compound, space group, theory, result
MnPTe3, C2, rev-vdW-DF2, density ρ 5.948 g/cm³; average nearest-neighbour interatomic distance 2.491 Å; cell length a 7.335 Å; lattice parameter b 11.15 Å; c-axis lattice parameter 6.839 Å; lattice parameter β (conventional cell) 110.6 degrees
B2 MoTa, -, r2SCAN meta-GGA, density ρ 13.78 g/cm³; average nearest-neighbour interatomic distance 2.788 Å